Computed values

| crystal | symmetry | case | functional | remark | result |
|---|---|---|---|---|---|
| gas-phase protonolysis Nb(N(CH3)2)5 + HCOOH → Nb(N(CH3)2)4(HCOO) + HN(CH3)2 | - | - | ωB97X-D3(BJ) | - | Nb–N bond distance (reacting bond, first reactant) 2.03 Å; MBO(Nb–N) for the reacting bond in the first reactant 0.93; Hirshfeld atomic charge on niobium in reactant 1 0.85 e; internuclear distance of the reacting H–O bond in the second reactant 0.97 Å; MBO of the reacting H–O bond in reactant 2 0.95 |
| clean (-111) face of ZrO2 in the monoclinic phase | - | C atom (in C3H7O; bonded to H, O and 2 C) of reacted Ti(OiPr)4 (split into C9H21O3Ti (on O and Zr) and C3H7O (on Zr)), θ = 0.56 nm⁻² | PBEsol ΔSCF on r2SCAN+rVV10 geometries | not checked against measurements; other products may be lower | core-level C 1s binding-energy shift (relative to C bonded to H, O and 2 C in gaseous Ti(OiPr)4) -0.65 eV |
| gaseous Mo(OOH)I3 | - | - | ωB97M-V//ωB97X-D3(BJ) | the singlet is spin-contaminated, so the true gap may be twice this | singlet–triplet gap (E_S − E_T) 33.4 kJ/mol |
| monoclinic HfO2 | P21/c, monoclinic | Ba at the Hf position adjacent to Sn at the Hf position, charge -1, spin 1/2, about C1 symmetry, nucleus: Hf with 8 O at 2.05 to 2.85 Å, 2.14 Å from the atom with the most spin | PBEsol on HSE06 geometries | - | atomic spin population (Voronoi partitioning) -0.006 electrons |
| initially bare Si-Co-Si-trilayer-terminated CoSi2(111) after adsorption of 3.6 Br per nm² | - | reaction Br(g) → Br(surface), lateral cell area of 1.10 nm² | rev-vdW-DF2//r2SCAN+rVV10 | not checked against measurements | mean energy of reaction for building up this coverage from zero -2.87 eV |
| the aqueous cleavage of the Zr-O bond of Zr(OH)3-OZr(OH)3 (a cluster model of ZrO2) by OH⁻ | - | 6 further explicit waters, etchant at 1 mol/L, hydrolysis | LC-ωPBE-D3(BJ)/SMD//B3LYP-D4 | this method missed its lab check; the metal has fewer neighbors than in many solids, so may react far more easily than its film; the metal may hold too few waters; ωB97M-V's barriers on metals are below measured ones; forms with a further bridge, which can be much lower, were left out | Δ‡G at 25 °C (greatest increase from the reactants or any preceding local minimum) 44.3 kJ/mol; log10(k_Eyring/s⁻¹) per bond at 25 °C with 1 mol/L etchant 5.0 |
| elementary step IrCl(CO)3* → IrCl(CO)2* + CO* on Ir(111) in the presence of 5.8 preadsorbed CO per nm² | - | simulation cell of 1.03 nm² in the surface plane | harmonic transition-state theory on RPBE//rev-vdW-DF2 | the layer rearranges into a higher form than its reference, and a lower one may exist; may be too fast, as any rise to the separated fragments isn't counted | log10 of the forward rate constant in s⁻¹ at 200 °C 8.7; log10 of the forward rate constant in s⁻¹ at 300 °C 9.4; log10 of the forward rate constant in s⁻¹ at 400 °C 9.9; log10(s_r) at 300 °C, with s_r the reactive sticking coefficient without blocking by the layer -10.6 |
| the reaction CHCN* → CH* + CN* on Hf/N-terminated HfN(100) | - | - | rev-vdW-DF2 | this method missed its lab check; the barrier may be too low, as DFT didn't follow the whole path | intrinsic activation energy of the surface step, from the adsorbed reactant 2.53 eV |
| amorphous In-Ga-Zn-O (In:Ga:Zn = 1:2:1) | - | O atom (bonded to 1 In and 2 Ga; 3.59 Å from the defect) at an O vacancy (charge 0; the missing O was bonded to 1 In, 1 Ga and 1 Zn; nearest metals Ga at 1.7 Å, Zn at 1.7 Å, In at 2.9 Å, Ga at 3.1 Å and Ga at 3.2 Å) | r2SCAN meta-GGA | not checked against measurements; a learned potential made the glass; includes a lasting rearrangement of the glass; with the core hole its sign may differ | ΔE_B(O 1s, initial state) with respect to the pristine-film O average -0.04 eV; initial-state contribution to the O 1s binding energy shift, referenced to the same atom with no defect present -0.05 eV |
| Ni(iPr-dad)2 adsorbed on Ni/Si-terminated NiSi(111) precovered with 2.6 Si per nm² | - | 1.54 nm² cell, iPr-dad: 1,4-diisopropyl-1,4-diazabutadiene | rev-vdW-DF2 | this method missed its lab check on clean surfaces | adsorption energy, with more negative values meaning stronger binding -1.80 eV |
| alpha-Al2O3 | - | W in an interstitial position, M_tot = 0 μ_B at q = 0, M_tot = 1 μ_B at q = -1 | r2SCAN meta-GGA | a lower electronic state was found; one charge is never the lowest (negative U); such values missed their lab check | relaxation energy in charge state 0, from the equilibrium geometry of charge state -1 3.00 eV |
| (101) surface of α-cristobalite SiO2 with 4.9 Q³ silanols per nm² | - | reaction O-H* + SnI4 → O-SnI3* + HI (first ligand exchange), periodic cell with a 1.63 nm² cross section | HSE06-D3(BJ)//r2SCAN+rVV10 with a ωB97M-V cluster correction | not checked against measurements | energy change on reactant adsorption (adsorbed minus separated) -0.94 eV; energy of the separated products relative to the separated reactants 0.22 eV; reaction energy from isolated reactants to adsorbed products (before desorption) -0.17 eV; desorption energy E_des of the gaseous product 0.38 eV |